Relaxed structures from a DFT study of these cases:
- an O vacancy with 2 N in place of 2 O beside it near the interface of amorphous HfO2 on amorphous In3GaZn2O8
- an O vacancy near the interface of amorphous HfO2 on amorphous In3GaZn2O8

They can include metastable forms and reference structures, such as a clean host or a free molecule. Learned potentials proposed many of the starting structures, and made any amorphous part.

A periodic cell (Ga10Hf40In30N2O157Zn20, charge +6), relaxed in r2SCAN:
259
Lattice="11 0 0 0 11 0 0 0 26.6804" pbc="T T T"
In 1.753 9.197 0.338
O 4.35 5.666 0.369
O 5.142 10.969 0.547
Ga 0.833 4.05 0.749
O 3.492 8.183 0.785
O 10.519 5.35 0.946
In 9.641 1.76 0.956
Zn 5.156 1.881 1.093
O 0.425 7.722 1.188
O 6.958 5.22 1.375
Zn 6.891 7.265 1.405
O 8.847 7.284 1.507
O 7.485 9.613 1.502
O 0.604 2.53 1.854
In 9.636 9.297 1.898
In 4.913 9.442 1.976
O 0.739 10.127 1.978
In 1.912 0.87 2.051
O 1.884 4.967 2.088
In 3.644 6.422 2.157
Zn 7.253 0.358 2.297
In 8.845 5.242 2.295
O 3.587 2.102 2.353
O 9.27 0.35 2.538
Ga 0.693 6.404 2.486
O 6.361 2.193 2.651
O 9.128 3.139 2.661
Zn 6.083 4.15 2.76
O 5.404 7.537 2.778
O 3.211 10.349 2.985
Zn 3.031 3.686 3.256
O 2.104 7.202 3.448
O 4.497 4.974 3.6
O 5.887 10.581 3.591
Zn 4.452 0.885 3.71
O 10.392 5.91 3.719
In 10.976 3.301 3.798
In 1.638 9.182 3.768
Zn 7.851 2.282 3.957
O 7.505 5.231 3.954
O 10.373 9.041 4.022
O 0.798 1.229 4.147
In 10.069 0.105 4.541
In 5.838 6.573 4.631
O 1.818 3.718 4.848
O 8.123 0.588 5.048
In 9.488 7.359 5.033
O 7.465 7.959 4.955
O 3.687 1.462 5.349
In 6.785 9.843 5.337
O 9.735 3.48 5.451
O 7.067 2.97 5.648
Ga 8.023 4.572 5.613
O 3.992 6.949 5.798
O 1.963 9.246 5.848
In 2.705 5.307 5.909
In 1.709 1.652 6.016
O 6.362 5.428 6.297
O 4.85 9.749 6.44
O 10.88 0.298 6.524
O 9.123 5.762 6.593
Ga 3.483 8.512 6.563
Zn 5.479 3.539 6.666
Ga 4.32 0.495 6.765
O 10.047 8.2 6.875
In 7.677 1.415 7.006
Zn 0.438 9.459 7.002
O 1.06 5.707 7.132
O 3.762 4.157 7.286
In 10.586 4.167 7.276
O 7.454 10.339 7.286
O 5.602 1.597 7.427
O 2.766 0.627 7.774
O 0.938 2.591 7.813
O 9.146 2.514 8.012
Zn 6.639 6.071 8.024
Ga 9.418 6.941 8.044
O 3.004 8.267 8.442
In 10.575 0.985 8.467
O 6.414 4.121 8.619
Zn 1.536 6.819 8.581
O 7.771 7.439 8.79
In 6.998 9.481 9.042
O 0.539 10.004 8.979
O 9.619 5.021 9.141
Zn 2.257 2.253 9.208
In 4.408 4.589 9.211
In 2.683 10.206 9.321
Zn 5.429 1.477 9.376
O 10.793 7.297 9.481
In 8.086 3.486 9.621
O 5.457 6.396 9.635
O 7.291 1.469 9.712
O 4.83 10.596 9.683
O 4.042 2.685 9.922
O 8.843 10.066 9.869
O 2.727 5.944 9.954
Ga 10.324 9.018 10.086
In 4.019 7.576 10.409
O 10.376 1.312 10.488
O 2.36 0.689 10.726
Ga 9.728 6.025 10.73
O 1.479 3.125 10.906
O 6.121 8.874 10.947
In 8.454 0.668 11.206
O 7.94 5.18 11.205
In 6.94 6.969 11.178
O 8.997 7.67 11.274
O 3.122 9.105 11.453
Zn 0.731 0.35 11.624
In 2.02 4.942 11.595
Ga 4.975 10.283 11.55
O 8.591 2.741 11.806
O 10.994 9.506 11.822
In 3.544 2.044 11.933
In 10.669 2.998 11.903
O 10.838 5.259 11.993
O 3.82 4.105 12.239
O 5.468 1.023 12.255
O 5.04 6.784 12.413
Zn 7.406 3.918 12.587
In 1.509 8.485 12.802
In 9.127 8.776 13.036
O 8.081 10.66 13.013
O 10.842 1.257 13.115
O 2.182 6.467 13.188
Ga 4.665 5.231 13.346
O 4.987 9.955 13.509
O 2.598 1.076 13.569
O 1.034 3.821 13.748
O 7.446 7.7 13.686
Zn 5.547 8.148 13.715
O 10.69 7.586 13.807
O 6.211 4.339 13.881
Hf 0.548 5.766 14.084
Hf 6.27 0.477 14.227
N 8.957 4.73 14.156
Zn 3.288 10.476 14.413
Zn 9.659 0.707 14.591
Hf 1.129 1.962 14.703
O 2.281 8.752 14.716
N 9.02 5.639 14.791
O 5.168 1.969 15.126
O 4.054 5.35 15.095
O 10.238 2.601 15.338
O 7.975 0.598 15.402
Zn 7.317 7.002 15.407
O 0.395 0.042 15.468
Hf 3.162 7.123 15.626
O 4.967 8.022 15.618
Hf 5.647 3.945 15.888
O 1.274 6.081 15.919
O 5.744 10.738 16.092
O 2.347 2.342 16.236
O 3.032 10.698 16.335
O 6.488 5.659 16.412
O 7.372 2.951 16.508
Hf 9.294 3.589 16.77
Hf 1.248 9.818 16.774
Hf 4.27 1.179 16.898
O 7.633 8.086 16.973
Hf 5.775 9.027 17.267
Hf 7.723 0.934 17.367
O 4.409 3.433 17.375
O 2.579 7.85 17.412
O 10.805 8.261 17.399
O 8.862 5.364 17.499
O 0.187 4.11 17.633
O 9.457 10.788 17.732
Hf 2.131 3.314 17.957
Hf 0.812 6.515 17.955
O 5.9 1.299 18.266
O 9.213 2.234 18.252
Hf 7.103 6.127 18.329
Hf 9.043 8.841 18.359
O 5.364 7.442 18.47
O 7.197 10.088 18.507
O 1.248 10.704 18.522
O 4.489 9.963 18.562
O 3.348 1.794 18.701
O 2.25 5.186 18.789
O 6.168 4.679 19.132
O 0.916 2.165 19.172
Hf 10.491 0.562 19.357
Hf 5.265 2.984 19.51
O 8.378 7.266 19.503
Hf 3.686 8.185 19.526
Hf 10.334 3.708 19.621
O 10.75 5.843 19.582
O 1.53 7.673 19.735
O 10.06 9.504 19.985
Hf 5.931 10.734 20.135
Hf 2.52 0.674 20.205
O 6.866 2.356 20.481
O 8.681 4.513 20.464
O 3.679 6.579 20.737
O 4.531 1.047 20.774
O 9.866 1.991 20.752
Hf 1.627 5.785 20.8
O 2.71 9.696 20.776
O 5.096 9.062 20.951
O 0.632 0.165 21.077
O 4.321 3.715 21.137
O 0.573 3.994 21.162
Hf 9.308 6.316 21.181
Hf 0.704 9.054 21.292
O 7.408 10.615 21.398
O 2.309 1.915 21.795
O 0.145 6.959 21.892
Hf 7.622 3.43 21.967
O 8.081 7.573 22.128
Hf 0.315 2.063 22.264
Hf 4.482 5.482 22.327
O 6.487 5.14 22.357
O 2.327 5.628 22.637
Hf 4.193 2.136 22.722
Hf 3.932 9.113 22.708
Hf 8.231 9.488 22.737
O 10.255 9.361 22.829
O 1.991 8.54 22.864
O 8.924 5.227 22.954
O 4.216 0.022 23.153
O 6.276 2.335 23.182
O 9.017 2.542 23.257
O 4.867 7.346 23.298
O 4.096 4.016 23.658
O 0.634 0.632 23.787
Hf 7.302 6.528 23.831
O 0.529 3.227 23.881
Hf 1.396 6.852 23.944
O 7.302 8.58 24.309
O 8.66 10.878 24.281
O 3.256 1.816 24.612
Hf 9.768 4.181 24.58
Hf 7.556 1.654 24.674
Hf 10.533 10.194 24.776
O 6.171 0.147 24.919
O 10.99 5.852 24.948
O 3.803 9.159 24.895
O 5.792 5.756 25.014
O 2.848 6.273 25.109
Hf 4.171 0.095 25.328
O 0.629 8.452 25.296
Hf 1.224 1.844 25.357
O 8.053 3.476 25.421
O 8.512 6.155 25.406
Hf 3.883 4.247 25.644
Hf 4.531 7.33 25.661
Hf 7.313 9.863 26.128
O 10.601 3.073 26.198
O 9.319 9.103 26.229
O 10.88 0.502 26.26
O 5.333 3.035 26.274
O 2.188 3.479 26.329
Zn 6.741 4.547 26.312
Hf 10.055 7.084 26.39
O 2.418 0.247 26.543
O 6.057 8.27 26.615
O 7.942 0.937 26.65

A periodic cell (Ga10Hf40In30N2O157Zn20, charge +5, net moment 1 μB), relaxed in r2SCAN:
259
Lattice="11 0 0 0 11 0 0 0 26.6804" pbc="T T T"
In 1.73 9.212 0.322
O 4.32 5.686 0.372
O 5.117 10.986 0.546
Ga 0.816 4.059 0.743
O 3.468 8.2 0.783
In 9.628 1.77 0.947
O 10.508 5.368 0.943
Zn 5.146 1.894 1.094
O 0.396 7.745 1.18
O 6.944 5.228 1.374
Zn 6.872 7.274 1.399
O 8.826 7.297 1.507
O 7.471 9.631 1.496
O 0.588 2.539 1.848
In 9.623 9.309 1.89
In 1.907 0.886 2.028
In 4.901 9.453 1.971
O 0.727 10.146 1.969
O 1.865 4.972 2.092
In 3.63 6.438 2.163
Zn 7.245 0.37 2.304
In 8.832 5.254 2.294
O 3.576 2.12 2.353
O 9.261 0.362 2.531
Ga 0.675 6.418 2.47
O 6.355 2.203 2.653
O 9.121 3.152 2.662
Zn 6.073 4.157 2.76
O 5.391 7.548 2.78
O 3.201 10.368 2.98
Zn 3.023 3.701 3.269
O 2.084 7.228 3.421
O 4.493 4.985 3.594
O 5.877 10.59 3.59
Zn 4.441 0.896 3.708
O 10.381 5.921 3.712
In 10.976 3.312 3.801
In 1.627 9.202 3.76
Zn 7.844 2.302 3.967
O 7.493 5.232 3.958
O 10.362 9.055 4.013
O 0.795 1.238 4.144
In 10.062 0.118 4.537
In 5.829 6.576 4.637
O 1.821 3.726 4.865
O 7.457 7.968 4.942
O 8.117 0.601 5.046
In 9.48 7.37 5.027
In 6.78 9.852 5.337
O 3.69 1.476 5.352
O 9.735 3.474 5.454
Ga 8.019 4.585 5.622
O 7.066 2.984 5.667
O 3.976 6.943 5.787
O 1.963 9.244 5.839
In 1.706 1.637 6.019
In 2.715 5.284 5.968
O 6.366 5.447 6.316
O 4.843 9.75 6.417
O 10.877 0.291 6.518
O 9.136 5.766 6.577
Ga 3.481 8.508 6.561
Zn 5.499 3.556 6.735
Ga 4.33 0.5 6.761
O 10.046 8.204 6.864
In 7.689 1.425 7.016
Zn 0.445 9.45 7.003
O 1.064 5.694 7.17
In 10.582 4.153 7.291
O 7.447 10.349 7.284
O 5.614 1.594 7.436
O 3.786 4.184 7.362
O 2.772 0.611 7.758
O 0.943 2.579 7.815
O 9.154 2.517 8.035
Ga 9.435 6.936 8.037
Zn 6.644 6.075 8.053
O 3.025 8.248 8.443
In 10.572 0.962 8.47
Zn 1.57 6.78 8.633
O 6.434 4.128 8.652
O 7.792 7.45 8.781
O 0.566 9.992 8.966
O 9.626 5.04 9.129
In 7.035 9.484 9.053
Zn 2.264 2.257 9.212
In 4.431 4.577 9.312
In 2.706 10.197 9.312
Zn 5.461 1.434 9.389
O 10.812 7.304 9.467
O 7.316 1.48 9.737
In 8.1 3.501 9.675
O 5.492 6.389 9.68
O 4.854 10.559 9.676
O 8.896 10.117 9.815
O 4.071 2.64 9.899
O 2.746 5.954 10.034
Ga 10.339 9.022 10.089
In 4.052 7.582 10.428
O 10.433 1.325 10.483
O 2.378 0.688 10.697
Ga 9.775 6.053 10.722
O 1.576 3.155 10.932
O 6.168 8.878 10.956
In 8.511 0.693 11.211
O 8.02 5.224 11.231
In 6.975 6.982 11.226
O 9.035 7.717 11.255
O 3.163 9.111 11.478
Zn 0.775 0.336 11.63
Ga 4.988 10.25 11.563
In 2.083 4.962 11.731
O 8.667 2.783 11.799
O 0.031 9.508 11.808
In 3.569 2.046 11.912
In 10.748 3.005 11.886
O 10.914 5.296 11.962
O 5.462 0.984 12.244
O 3.945 4.118 12.165
O 5.087 6.803 12.445
Zn 7.737 4.08 12.782
In 1.507 8.446 12.812
In 9.144 8.78 13.048
O 8.074 10.635 12.957
O 10.876 1.25 13.1
Ga 4.789 5.204 13.318
O 2.168 6.469 13.323
O 2.633 1.052 13.535
O 5.045 9.923 13.547
O 1.121 3.812 13.713
O 7.502 7.649 13.721
O 10.712 7.605 13.798
Zn 5.626 8.116 13.811
O 6.303 4.321 13.894
Hf 0.389 5.709 14.14
Hf 6.291 0.466 14.207
N 9.233 4.78 14.168
Zn 3.318 10.459 14.397
Zn 9.733 0.676 14.607
Hf 1.184 1.961 14.674
O 2.277 8.781 14.713
N 9.208 5.601 15.021
O 5.154 1.937 15.105
O 4.112 5.313 15.053
O 8.02 0.541 15.338
O 10.301 2.539 15.333
O 0.45 0.012 15.445
Zn 7.544 6.83 15.423
Hf 3.108 7.058 15.511
O 4.908 7.995 15.633
Hf 5.654 3.926 15.861
O 1.286 6.033 15.92
O 5.839 10.755 16.145
O 2.382 2.348 16.218
O 3.072 10.698 16.326
O 7.353 2.856 16.441
O 6.556 5.584 16.476
Hf 9.245 3.531 16.695
Hf 1.295 9.782 16.748
Hf 4.287 1.179 16.902
O 7.634 8.005 16.973
Hf 5.766 8.954 17.243
Hf 7.68 0.839 17.304
O 2.549 7.836 17.344
O 4.458 3.411 17.381
O 10.787 8.235 17.371
O 0.165 4.112 17.558
O 9.427 10.744 17.69
Hf 2.077 3.312 17.934
O 8.79 5.044 17.876
Hf 0.847 6.535 17.93
O 9.207 2.173 18.174
O 5.898 1.274 18.301
Hf 9.029 8.811 18.348
Hf 7.067 6.065 18.407
O 5.339 7.422 18.489
O 4.486 9.93 18.54
O 7.185 10.033 18.502
O 1.238 10.699 18.494
O 3.32 1.8 18.69
O 2.237 5.165 18.789
O 0.868 2.176 19.126
Hf 10.462 0.579 19.294
O 6.045 4.728 19.277
Hf 5.217 2.974 19.517
Hf 10.198 3.76 19.515
O 8.346 7.263 19.519
Hf 3.677 8.182 19.524
O 10.732 5.88 19.554
O 1.532 7.68 19.715
O 10.051 9.494 19.96
Hf 5.901 10.728 20.1
Hf 2.479 0.685 20.186
O 6.828 2.374 20.492
O 8.634 4.545 20.525
O 9.812 2.009 20.679
O 3.647 6.573 20.737
O 4.498 1.042 20.763
Hf 1.584 5.769 20.779
O 2.679 9.714 20.769
O 5.06 9.06 20.948
O 0.585 0.19 21.042
O 0.484 4.009 21.095
O 4.273 3.698 21.16
Hf 9.292 6.34 21.186
Hf 0.68 9.071 21.264
O 7.368 10.614 21.381
O 2.263 1.93 21.774
O 0.131 6.979 21.881
Hf 7.565 3.447 21.971
O 8.048 7.587 22.13
Hf 0.254 2.102 22.194
Hf 4.441 5.484 22.319
O 6.445 5.154 22.385
O 2.28 5.618 22.626
Hf 4.15 2.144 22.713
Hf 3.9 9.124 22.701
Hf 8.198 9.502 22.725
O 10.223 9.375 22.807
O 1.962 8.556 22.857
O 8.894 5.273 22.982
O 4.188 0.031 23.152
O 6.231 2.338 23.194
O 8.981 2.558 23.23
O 4.824 7.354 23.301
O 4.061 4.025 23.665
O 0.584 0.659 23.752
O 0.484 3.246 23.844
Hf 7.273 6.543 23.834
Hf 1.369 6.863 23.923
O 7.268 8.6 24.305
O 8.632 10.892 24.268
O 3.216 1.82 24.6
Hf 9.744 4.196 24.561
Hf 7.529 1.665 24.663
Hf 10.511 10.212 24.748
O 6.146 0.16 24.921
O 10.957 5.873 24.936
O 3.773 9.176 24.896
O 5.763 5.774 25.026
O 2.818 6.291 25.102
Hf 4.144 0.11 25.323
Hf 1.187 1.866 25.314
O 0.604 8.47 25.282
O 8.027 3.49 25.402
O 8.472 6.184 25.426
Hf 3.861 4.267 25.645
Hf 4.501 7.346 25.659
Hf 7.293 9.876 26.123
O 10.86 0.521 26.234
O 10.579 3.092 26.187
O 9.296 9.12 26.218
O 5.307 3.052 26.278
O 2.16 3.495 26.309
Zn 6.724 4.561 26.307
Hf 10.029 7.101 26.379
O 2.395 0.262 26.537
O 7.924 0.954 26.642
O 6.031 8.287 26.618

A periodic cell (Ga10Hf40In30N2O157Zn20, charge +6), relaxed in HSE06:
259
Lattice="11 0 0 0 11 0 0 0 26.6804" pbc="T T T"
In 1.764 9.232 0.316
O 4.401 5.753 0.357
O 5.139 10.97 0.52
O 3.516 8.256 0.749
Ga 0.843 4.066 0.763
O 10.527 5.377 0.917
In 9.654 1.807 0.959
Zn 5.106 1.842 1.076
O 0.455 7.752 1.136
O 7.042 5.275 1.427
Zn 6.934 7.366 1.448
O 7.484 9.649 1.494
O 8.891 7.329 1.573
In 9.648 9.376 1.814
O 0.602 2.58 1.908
O 0.727 10.174 1.945
In 1.894 0.92 1.97
O 1.96 5.026 2.004
In 4.879 9.479 1.971
In 3.692 6.49 2.131
Zn 7.242 0.377 2.315
In 8.91 5.249 2.328
O 3.573 2.124 2.375
Zn 5.935 4.094 2.429
Ga 0.766 6.434 2.422
O 9.265 0.392 2.486
O 6.41 2.227 2.547
O 9.161 3.188 2.757
O 5.417 7.59 2.796
O 3.145 10.383 2.939
Zn 3.028 3.761 3.242
O 2.155 7.298 3.325
O 4.61 4.988 3.482
O 5.798 10.646 3.568
O 10.536 5.884 3.671
In 1.598 9.205 3.729
Zn 4.295 0.866 3.752
Zn 7.782 2.384 3.933
In 10.981 3.385 3.937
O 10.308 9.053 3.929
O 7.934 5.608 4.229
O 0.645 1.291 4.259
In 9.977 0.085 4.499
In 5.821 6.523 4.643
In 9.286 7.34 4.686
O 1.869 3.788 4.803
O 8.037 0.602 4.927
O 7.325 8.018 4.976
In 6.647 9.861 5.303
O 3.507 1.337 5.407
O 9.8 3.652 5.631
O 7.089 3.032 5.65
Ga 8.104 4.604 5.806
O 3.903 6.829 5.773
O 1.915 9.155 5.807
In 1.555 1.359 6.128
In 2.655 5.179 6.098
O 6.343 5.408 6.32
O 4.765 9.668 6.41
O 10.747 0.028 6.527
O 9.982 7.865 6.591
Ga 3.424 8.396 6.552
Ga 4.241 0.4 6.782
Zn 5.492 3.541 6.776
In 7.622 1.358 6.865
Zn 0.338 9.18 6.91
O 7.434 10.305 7.201
O 1.002 5.476 7.297
O 5.567 1.513 7.359
O 3.799 4.156 7.465
O 8.804 5.296 7.48
In 10.56 3.956 7.586
O 2.719 0.429 7.821
O 0.82 2.28 7.892
O 9.067 2.21 8.044
Ga 9.247 7.012 7.974
Zn 6.634 5.941 8.098
O 2.953 8.107 8.433
In 10.378 0.568 8.505
O 6.37 3.953 8.745
Zn 1.476 6.651 8.677
O 7.659 7.531 8.814
O 0.529 9.639 8.932
In 6.983 9.661 9.057
Zn 5.396 1.314 9.316
Zn 2.182 2.049 9.25
In 4.393 4.449 9.445
O 10.579 7.002 9.4
In 2.624 10.027 9.367
In 8.044 3.206 9.606
O 5.417 6.328 9.64
O 7.228 1.019 9.722
O 9 9.971 9.713
O 4.803 10.391 9.662
O 10.003 4.185 9.768
O 4.013 2.468 9.862
O 2.633 5.876 10.097
Ga 10.318 8.773 10.173
In 3.957 7.452 10.42
O 10.404 1.082 10.505
O 2.345 0.514 10.768
Ga 9.744 5.775 10.812
O 1.628 3.011 10.994
In 6.999 7.038 10.999
O 7.903 5.175 11.081
O 6.431 9.052 11.099
In 8.493 0.437 11.231
O 9.12 7.541 11.326
In 10.605 2.953 11.488
O 3.197 8.988 11.501
Ga 5.013 10.237 11.551
O 8.463 2.571 11.692
Zn 0.74 0.276 11.761
In 2.08 4.841 11.788
O 0.101 9.356 11.845
In 3.529 2.022 11.88
O 4.099 4.154 11.921
O 5.476 1.014 12.247
O 10.884 5.087 12.177
Zn 7.336 3.855 12.423
O 5.165 6.813 12.352
In 1.522 8.266 12.857
O 10.867 1.522 13.116
O 8.516 10.483 13.061
Ga 4.757 5.235 13.239
In 9.249 8.504 13.164
O 2.286 6.404 13.359
O 5.021 10.014 13.545
O 2.636 1.106 13.554
Zn 5.603 8.215 13.621
O 1.77 3.866 13.718
O 6.229 4.241 13.822
N 8.708 5.58 13.764
O 7.463 7.775 13.844
O 10.792 7.345 13.916
Hf 6.227 0.614 14.251
Hf 0.547 5.398 14.278
Zn 9.71 0.464 14.358
Zn 3.285 10.476 14.378
Hf 1.232 2.119 14.592
O 2.251 8.804 14.728
N 8.676 5.144 14.764
O 4.195 5.407 15.003
O 5.098 1.991 15.146
O 10.641 3.689 15.083
O 8.029 0.88 15.217
O 0.37 0.185 15.426
Hf 3.157 7.121 15.539
Zn 7.027 7.101 15.503
O 4.998 8.056 15.613
Hf 5.643 3.992 15.851
O 1.416 6.024 16.011
O 5.899 10.844 16.136
O 2.304 2.328 16.276
O 3.078 10.727 16.305
O 7.396 3.025 16.46
O 6.479 5.648 16.522
Hf 9.316 3.761 16.675
Hf 1.258 9.896 16.709
Hf 4.249 1.23 16.95
O 7.598 8.104 17.05
Hf 7.716 1.013 17.248
O 4.407 3.482 17.343
Hf 5.762 9.107 17.29
O 2.593 7.921 17.367
O 10.814 8.33 17.364
O 0.18 4.15 17.658
O 8.826 5.281 17.698
O 9.416 10.827 17.656
Hf 2.103 3.385 17.951
Hf 0.895 6.64 17.964
O 9.284 2.272 18.09
O 5.929 1.4 18.255
Hf 9.036 8.902 18.346
Hf 7.066 6.185 18.415
O 5.353 7.536 18.504
O 4.484 10.078 18.547
O 7.191 10.156 18.515
O 1.243 10.785 18.454
O 3.356 1.892 18.722
O 2.254 5.236 18.826
O 0.928 2.229 19.18
O 6.085 4.792 19.249
Hf 10.485 0.638 19.274
Hf 5.243 3.053 19.519
O 8.389 7.334 19.524
Hf 3.684 8.269 19.535
Hf 10.276 3.786 19.562
O 10.765 5.93 19.569
O 1.547 7.747 19.726
O 10.072 9.588 19.939
Hf 5.947 10.838 20.125
Hf 2.498 0.764 20.204
O 6.839 2.416 20.491
O 8.66 4.589 20.479
O 9.834 2.05 20.669
O 4.515 1.125 20.772
Hf 1.61 5.835 20.797
O 3.663 6.676 20.763
O 2.689 9.782 20.764
O 5.082 9.158 20.931
O 0.608 0.249 21.03
O 0.509 4.062 21.138
O 4.304 3.768 21.166
Hf 9.326 6.374 21.174
Hf 0.698 9.135 21.275
O 7.39 10.672 21.414
O 2.286 1.979 21.804
O 0.157 7.031 21.885
Hf 7.597 3.5 21.966
O 8.095 7.621 22.133
Hf 0.271 2.136 22.21
Hf 4.468 5.538 22.331
O 6.477 5.207 22.368
O 2.318 5.668 22.636
Hf 4.185 2.2 22.72
Hf 3.931 9.168 22.685
Hf 8.228 9.536 22.726
O 1.992 8.598 22.841
O 10.253 9.426 22.805
O 8.918 5.286 22.965
O 4.214 0.075 23.144
O 6.275 2.393 23.194
O 9.014 2.6 23.227
O 4.866 7.407 23.292
O 4.106 4.072 23.68
O 0.605 0.694 23.752
Hf 7.316 6.575 23.822
O 0.503 3.274 23.862
Hf 1.41 6.915 23.932
O 7.313 8.631 24.304
O 8.663 10.914 24.269
O 3.259 1.858 24.609
Hf 9.768 4.237 24.575
Hf 7.579 1.695 24.653
Hf 10.541 10.25 24.756
O 6.173 0.213 24.92
O 10.987 5.92 24.923
O 3.806 9.207 24.865
O 5.807 5.816 25.003
O 2.862 6.329 25.11
Hf 4.168 0.131 25.297
Hf 1.216 1.904 25.309
O 0.637 8.517 25.275
O 8.052 3.517 25.405
O 8.512 6.183 25.421
Hf 4.557 7.395 25.639
Hf 3.873 4.329 25.657
Hf 7.312 9.914 26.117
O 10.899 0.555 26.236
O 10.601 3.109 26.203
O 9.326 9.141 26.23
O 2.181 3.515 26.309
Zn 6.783 4.649 26.305
O 5.306 3.175 26.409
Hf 10.064 7.111 26.391
O 2.425 0.281 26.531
O 7.977 0.978 26.619
O 6.089 8.299 26.604
